Calculated properties

compound	symmetry	method	calculated band gap [eV]
Hg₂As₃F	C2/c	r2SCAN+rVV10	1.01